DFT results

formula  space group  case  theory  remark  result  experiment
S  P3221  Sb substituting for S, 1 in 27  r2SCAN  -  computed gap between filled and empty levels 1.176 eV  -
CsTlPb2Br6  No. 31  -  AM05  -  volume 37.2 Å³/atom  -
Ge2Sc2S5  No. 164  atomically thin sheet, 2L  LDA  -  computed smallest direct gap 0.897 eV  -
Be2Co4GaGe  R-3m  (11-20) surface, 7.7 Å film  PBE  -  density of states within about 0.2 eV of the Fermi level 0.775 states/eV per atom  -
CoNiGe2  Pmn21  neutral Ni-on-Co antisite, 32-atom cell, from the pure elements  PBEsol  doubtful: it includes the strain energy of another functional's geometry  formation energy -0.24 eV  -
YSb  -  (001)-oriented film, slab thickness of about 9 Å  LDA  -  computed band gap 0.00 eV  -
HfSiC2  No. 160  Si-site In, 1-in-7 replacement  PBEsol  -  computed widest gap near the Fermi level 1.285 eV; computed gap between filled and empty levels 0.000 eV  -
Ti3SeS2  P-6m2  V substituting for Ti (next to 3 S and 3 Se), 8.33% V  PBEsol  -  density of states within about 0.4 eV of the Fermi level 0.418 states/eV per atom  -
zinc-blende ZnO  -  -  HSE06@PBE  -  computed smallest direct gap 2.339 eV  band gap = 3.27 eV (zinc blende)
Heusler TiCo2Sn(110) slab  -  film 8.5 angstroms in thickness  PBEsol  -  surface energy 1.81 J/m2  -
GdH3O3  P63/m  (0001) surface, 9.1 Å film  PBE  -  electron affinity 1.94 eV  -
TiW2  No. 164  -  PBEsol  -  volume 15.6 Å³/atom  -
Ti2CO(11-20) slab  No. 166  film 6.0 angstroms in thickness  PBEsol  -  work function 3.50 eV  -
tetradymite (Bi2Te2S)  -  atomically thin sheet, 2L  r²SCAN+rVV10  -  electron affinity 4.56 eV  -
Fe3Sn  -  (0001)-oriented film, ~8 Å thick, outermost Sn replaced by Si  PBEsol  -  density of states within about 0.2 eV of the Fermi level 0.762 states/eV per atom; spin polarisation near the Fermi level -28.13 %; largest spin moment on one atom 2.455 μB  -
TaNb2CN2(010) slab  No. 44  film 8.8 angstroms in thickness  PBEsol  -  density of states within about 0.2 eV of the Fermi level 0.431 states/eV per atom  -